At the DFT-r2SCAN level, Co3Ga8Mn (P4/mmm) shows a shear modulus of 64 GPa and a Young's modulus E of 160 GPa.